Q: What does PBEsol give for Sb substituting for Mo (site 3 of 4) in TiMo7N8 (P-6m2) (4.76% Sb)?
A: The density of states within about 0.4 eV of the Fermi level is 0.395 states/eV per atom.

Q: What does HSEsol give for $\mathrm{V_{Nb}}$ (q = 0) (3-fold site) in Nb$_{6}$CP$_{2}$ (C2/m) (27-atom cell)?
A: The density of states within about 0.4 eV of the Fermi level is 0.403 states/eV per atom.

Q: What does PBEsol give for RhNbSi (Pnma)?
A: The density of states within about 0.4 eV of the Fermi level is 0.421 states/eV per atom.

Q: What does HSE06 give for $\mathrm{Te_{P}}$ (4-fold site) in Rh$_{2}$LaP$_{2}$ (Fmmm) (1 in 12)?
A: The density of states within about 0.4 eV of the Fermi level is 0.315 states/eV per atom.

Task: estimate the PBEsol result for $\mathrm{Si_{Ga}}$ in GaIr$_{2}$Ca$_{3}$ (R-3c) (1 in 4).
Answer: density of states within about 0.4 eV of the Fermi level 0.504 states/eV per atom

Q: What does HISS give for $\mathrm{Mg_{Zn}}$ (q = 0) in ordered Mg$_{0.5}$Zn$_{0.5}$Pd (I4/mmm) (32-atom cell)?
A: The density of states within about 0.4 eV of the Fermi level is 0.207 states/eV per atom.

Q: What does WC give for a neutral Tc-on-Tl antisite in Tl2TcCl6 (Fm-3m) (36-atom cell) (remark: doubtful: the average over energy may be far from the value at the Fermi level itself, and can even change the other way)?
A: The density of states within about 0.4 eV of the Fermi level is 0.945 states/eV per atom.

Task: estimate the rSCAN result for Al2In4N4SbP (Cm).
Answer: density of states within about 0.4 eV of the Fermi level 0.046 states/eV per atom

Task: estimate the optB88-vdW result for $\mathrm{Pt_{Au}}$ in Sn$_{6}$AuCo (R-3) (1 in 4).
Answer: density of states within about 0.4 eV of the Fermi level 0.572 states/eV per atom

Q: What does HSE06 give for $\mathrm{V_{Ga}}$ (q = 0) (site 4 of 5) in ordered BaIn$_{0.5}$Ga$_{3.5}$ (P-4m2) (30-atom cell)?
A: The density of states within about 0.4 eV of the Fermi level is 0.273 states/eV per atom.

Q: What does HSE06 give for F substituting for O in LaRu4Cu3O12 (Im-3) (1 in 24) (remark: doubtful: the cell isn't fully relaxed)?
A: The density of states within about 0.4 eV of the Fermi level is 0.327 states/eV per atom.

Task: estimate the PBEsol result for $\mathrm{Pd_{In}}$ (q = 0) in In$_{3}$CuPd$_{2}$La$_{3}$ (P31m) (27-atom cell).
Answer: density of states within about 0.4 eV of the Fermi level 0.612 states/eV per atom

Q: What does r2SCAN+rVV10 give for $\mathrm{Mn_{Ni}}$ in NiTi$_{4}$C$_{2}$ (Cmcm) (1 in 6)?
A: The density of states within about 0.4 eV of the Fermi level is 0.536 states/eV per atom.

Q: What does PBEsol give for V2MoGe6 (C222)?
A: The density of states within about 0.4 eV of the Fermi level is 0.482 states/eV per atom.

Q: What does HSE06 give for a neutral Ru-on-Al antisite in TiNb2Ru4Al (R-3m) (32-atom cell)?
A: The density of states within about 0.4 eV of the Fermi level is 0.234 states/eV per atom.

Task: estimate the optPBE-vdW result for WNbS$_{3}$Te (Pmm2).
Answer: density of states within about 0.4 eV of the Fermi level 0.475 states/eV per atom

Q: What does r2SCAN+rVV10 give for Hf$_{2}$VSe$_{6}$ (P-31m) (remark: doubtful)?
A: The density of states within about 0.4 eV of the Fermi level is 0.367 states/eV per atom.

Q: What does HISS give for RhV$_{15}$ (Pm-3m)?
A: The density of states within about 0.4 eV of the Fermi level is 1.093 states/eV per atom.

Task: estimate the PBEsol result for Ir substituting for Co (site 2 of 4) in ScHf2NbCo8 (R3m) (1 in 24).
Answer: density of states within about 0.4 eV of the Fermi level 1.279 states/eV per atom

Task: estimate the HSEsol result for $\mathrm{Ni_{Ir}}$ in IrZrP (P31m) (1 in 9).
Answer: density of states within about 0.4 eV of the Fermi level 0.370 states/eV per atom

Task: estimate the TM result for $\mathrm{Ga_{Ag}}$ (q = 0) in GaAgSc$_{2}$ (Fm-3m) (32-atom cell).
Answer: density of states within about 0.4 eV of the Fermi level 0.764 states/eV per atom

Q: What does r2SCAN give for BiSr$_{5}$As$_{2}$ (Fmmm)?
A: The density of states within about 0.4 eV of the Fermi level is 0.290 states/eV per atom.

Task: estimate the PBEsol result for MgCdCu2O4 (Cmmm).
Answer: density of states within about 0.4 eV of the Fermi level 0.390 states/eV per atom and highest zone-centre vibration of the computed cell 553.5 cm⁻¹

Q: What does OFR2 give for TaSi$_{2}$C$_{3}$ (Cm)?
A: The density of states within about 0.4 eV of the Fermi level is 0.267 states/eV per atom.